Calculated properties

We ran PBEsol ΔSCF on r²SCAN+rVV10 geometries on a surface Si atom (bonded to 4 N; 0.6 Å below the adsorbate-free surface's top heavy atom; one of 3 alike) beside intact adsorbed EtOH on clean β-Si3N4(10-10) slab (adsorbate coverage of 0.76 per nm²) (remark: its lab check passed, but had no case like this; a bond of the surface opens) and found that its core-level Si 2p3/2 binding energy (from the vacuum level of the adsorbate-free surface, calibrated to one measured line) is 108.13 eV and its core-level Si 2p3/2 binding-energy shift (relative to the substrate's own line) is 0.86 eV.
We ran HSE06 ΔSCF on r²SCAN+rVV10 geometries on a surface Si atom (bonded to Si and 2 Ge, and to O of the adsorbate; 2.7 Å below the adsorbate-free surface's top heavy atom) beside intact adsorbed O2 on Si0.5Ge0.5(100)(2×1) surface with one chlorine atom bonded to each end of every dimer (adsorbate coverage of 0.82 per nm²) (remark: one random arrangement of the alloy; at best metastable, as a reacted form is lower; a bond of the surface opens) and found that its core-level Si 2p3/2 binding energy (from the vacuum level of the adsorbate-free surface, calibrated to one measured line) is 106.03 eV and its core-level Si 2p3/2 binding-energy shift (relative to the substrate's own line) is 0.60 eV.
When a Si atom (in H2ISi; bonded to 2 H and I, and to O of the surface) of reacted SiH2I2 (split into H2ISi (on O) and I (on Ti)) on hydroxylated anatase TiO2(001), with 4.7 terminal OH per nm² (coverage 0.78 per nm²) is calculated with r²SCAN ΔSCF on r²SCAN+rVV10 geometries (remark: its lab check passed, but had no case like this; the real surface's full reconstruction is left out; other products may be lower), the core-level Si 2p3/2 binding energy (from the vacuum level of the adsorbate-free surface, calibrated to one measured line) is 106.74 eV.
We ran HSE06 ΔSCF on r²SCAN+rVV10 geometries on a Si atom (bonded to 3 C and Cl) of intact adsorbed SiMe3Cl on hydroxylated monoclinic HfO2(-111), with 2.3 terminal OH, 2.3 bridging OH and 2.3 H2O per nm² (coverage 0.76 per nm²) (remark: its lab check passed, but had no case like this) and found that its core-level Si 2p3/2 binding energy (from the vacuum level of the adsorbate-free surface, calibrated to one measured line) is 106.61 eV.
We ran PBEsol ΔSCF on r²SCAN+rVV10 geometries on a surface Si atom (bonded to 3 Si, and to V of the adsorbate; level with the adsorbate-free surface's top heavy atom) beside the adsorbed product of the step Si-H* + VO(OiPr)3 → Si-VO(OiPr)2* + iPrOH on (2×1)-reconstructed Si(100) surface with each dimer atom capped by one H (adsorbate coverage of 0.85 per nm²) (remark: its lab check passed, but had no case like this; the product may have lower forms) and found that its core-level Si 2p3/2 binding energy (from the vacuum level of the adsorbate-free surface, calibrated to one measured line) is 103.84 eV and its core-level Si 2p3/2 binding-energy shift (relative to the substrate's own line) is -0.15 eV.
We ran r²SCAN ΔSCF on r²SCAN+rVV10 geometries on a Si atom (in C6H18ClGaSbSi2; bonded to 3 C and Sb; one of 2 alike) of the adsorbed product of the step O-GaCl2* + Sb(SiMe3)3 → O-GaCl(Sb(SiMe3)2)* + SiMe3Cl (earlier: GaCl3 monomer binds at O-H and loses Cl as HCl) on α-cristobalite SiO2 (101) with silanol number αOH = 4.9 nm⁻² (single silanols) (adsorbate coverage of 0.61 per nm²) (remark: its lab check passed, but had no case like this; the product may have lower forms; less sure, as electrons probably drifted into a level that the hole pulls down) and found that its core-level Si 2p3/2 binding energy (from the vacuum level of the adsorbate-free surface, calibrated to one measured line) is 105.49 eV, its core-level Si 2p3/2 binding-energy shift (relative to the substrate's own line) is -3.16 eV and its final-state (screening) part of the Si 2p3/2 shift (relative to the substrate's own line) is -1.11 eV.